Computed values

[scalar-relativistic r²SCAN] isolated Si⁰–Kr⁰ atom pair, lowest state found, V(r)/(Z_1Z_2e²/4πε_0r) (remark: not checked against measurements): screening function Φ(R = 0.2 Å) = 0.262, screening function Φ(R = 0.25 Å) = 0.204, screening function Φ(R = 0.3 Å) = 0.159, screening function Φ(R = 0.35 Å) = 0.126, screening function Φ(R = 0.4 Å) = 0.103, screening function Φ(R = 0.45 Å) = 0.0860
[transition-state theory on rev-vdW-DF2//r²SCAN+rVV10] bare W(110), reaction MoCl5 → MoCl5* (between the inhibitors) at a full inhibitor layer of hexanethiol (bound by HexSH → C6H13S* + ½ H2; 6.1 per nm²), less one molecule per cell,, 1.48 nm² cell, gas at 10 Pa (remark: not checked against measurements; each molecule is taken to wait as the bound ion; from a constrained structure, not a true saddle; the adsorbed precursor is ionized, so this holds only at about one per cell; the inhibitors move aside, over an unknown barrier; the reference layer relaxed to a lower form; the top may be a constrained point on the way into the layer; with estimated vibrations): activation energy of the reaction from the adsorbed state, from the local Arrhenius slope at 400 °C = 1.53 eV, base-10 logarithm of the unimolecular rate constant from the adsorbed state in s⁻¹ at 400 °C = 0.7
[HSE06 on r²SCAN geometries] amorphous InGaZnO4 (cooled at 270 K/ps), O atom (bonded to 1 In and 3 Zn at 1.89 to 2.17 Å) (the lower in coupling of 2 such), defect-free, quenched sample 8 (remark: such values missed their lab check; a learned potential made the glass): nuclear quadrupole coupling constant C_Q of ¹⁷O = 2.67 MHz
[ωB97M-V//ωB97X-D3(BJ)] gaseous CClI2, name: chlorodiiodomethyl radical (remark: not checked against measurements): vertical ionisation energy (VIE) = 7.76 eV, vertical electron affinity EA_v = 1.19 eV, EA_adiab = 2.27 eV, VDE of the anion = 3.13 eV
[DD-PBE0 on HSE06 geometries] alpha-quartz SiO2, tin atom occupying a silicon lattice site complexed with a carbon atom occupying a silicon lattice site (Sn_{Si}–C_{Si}), charge +1, spin 1/2, about C1 symmetry, nucleus: Si with 4 O at 1.61 to 1.62 Å, 4.22 Å from the atom with the most spin: N↑ − N↓ in the atom's Voronoi cell = 0.000 electrons
[scalar-relativistic LDA] isolated He⁰–Co⁰ atom pair, lowest-lying state found, measured from the free-atom dissociation limit (remark: not checked against measurements): energy relative to the separated atoms at R = 0.05 Å = 10720.4 eV, energy relative to the separated atoms at R = 0.07 Å = 6757.9 eV, energy relative to the separated atoms at R = 0.1 Å = 3982.4 eV, energy relative to the separated atoms at R = 0.125 Å = 2799.1 eV, energy relative to the separated atoms at R = 0.15 Å = 2064.9 eV, energy relative to the separated atoms at R = 0.2 Å = 1216.0 eV
[r²SCAN on HSE06 geometries] hexagonal GaN, nitrogen self-interstitial complexed with an aluminum atom occupying a gallium lattice site (N_{i}–Al_{Ga}), +1 charge state, spin-1, near-Cs symmetry (remark: such values missed their lab check; not corrected for spin contamination; values under 150 MHz may be the supercell's): spin-spin dipolar zero-field splitting parameter D = 18147 MHz, magnitude of the zero-field splitting parameter E (spin-spin contribution only) = 9 MHz
[RPBE on rescaled PBEsol geometries] Co [P63/mmc, #194], freestanding 1.19-nm-thick (0001)-oriented thin film, 6 monolayers (remark: this method missed its lab check on elements' work functions): work function = 4.74 eV
[r²SCAN] Cu [Fm-3m, #225], complex of an interstitial C atom and a substitutional F_Cu defect, 108-site cell, 2.61 Å separation, no common host neighbours, C with 5 Cu neighbours: distance of the fluorine atom from its nominal lattice position = 0.81 Å
[r²SCAN+rVV10] wurtzite ZnO, 180° domain wall, (31-40) wall plane, kinked IDB*, kink spacing 3½ cells, migrating by kink motion, -1% biaxial strain perpendicular to the polar axis (remark: this method missed its lab check): domain-wall expansion (wall-normal) = 8 pm
[transition-state theory on r²SCAN+rVV10] clean (0001) surface of ruthenium, reaction [C4H9S]* + MoCl5 → Cl* + [C4H9S]MoCl4 at a full inhibitor layer of butanethiol (bound by BuSH → C4H9S* + ½ H2; 5.7 per nm²), less one molecule per cell,, 1.57 nm² slab cell, gas phase at 10 Pa (remark: not checked against measurements; from a constrained structure, not a true saddle; the adsorbed precursor is ionized, so this holds only at about one per cell; the top may be a constrained point on the way into the layer; with estimated vibrations): log10 of the prefactor of the reaction from the adsorbed state in s⁻¹ at 400 °C = 12.2, base-10 logarithm of the unimolecular rate constant from the adsorbed state in s⁻¹ at 400 °C = 8.4
[CCSD(T)//ωB97X-D3(BJ)] the gas-phase dissociative electron attachment e⁻ + PFCl2 → PCl2⁻ + F (remark: not checked against measurements): 0 K thermochemical threshold energy = 3.36 eV